DFT results

r2SCAN predicts that MnCoIrSb [F-43m] has a formation energy from the elements of -0.20 eV per atom.
r2SCAN gives Ti3Ni3ZnSi2 [No. 189] an elastic shear modulus of 70.8 GPa and a modulus of elasticity in tension of 187 GPa.